Computed values

[HSE] Mg2NbIr in F-43m, (110) surface, 13.5 Å film: work function = 4.04 eV
[r2SCAN+SOC] rhombohedral ordered GaP0.625Sb0.375 in R3, neutral P-on-Sb antisite, pure-element reservoirs, 32-atom supercell (remark: doubtful: it includes the strain energy of another functional's geometry): defect formation energy = -0.64 eV
[r²SCAN] tetragonal intermetallic RuRh2Pt in I-4m2, neutral Pt-on-Ru antisite, 32 atoms per supercell: density of states within about 0.4 eV of the Fermi level = 1.209 states/eV per atom
[HSE] Zr3CoNi2Al3 in P-62m: density of states within about 0.2 eV of the Fermi level = 0.472 states/eV per atom